formula	system	method	remark	mean magnitude of the ¹⁷O quadrupolar coupling constant C_Q over 32 sites [MHz]	smallest magnitude of C_Q = e²qQ/h for ¹⁷O among 32 sites [MHz]	¹⁷O C_Q magnitude (max of 32 sites) [MHz]	SD (1σ) of abs(C_Q) for ¹⁷O over 32 sites [MHz]	mean abs(C_Q) of ¹⁷O bonded to 2 Ga and 1 Zn (3 sites) [MHz]	size of the quadrupole coupling C_Q of ¹⁷O (mean over the 4 sites where it's bonded to 2 In) [MHz]
melt-quenched amorphous InGaZnO₄ (quench rate 270 K/ps)	hydroxyl's O at interstitial H (charge -1; with two electrons trapped on metals)	HSE06 on r2SCAN geometries	such values missed their lab check; a learned potential made the glass; some sites may ionize in a larger cell; some sites aren't minima in HSE06; most sites include a lasting rearrangement of the glass; most sites are probably less stable than at charge +1	5.64	3.51	7.36	1.12	5.17	5.99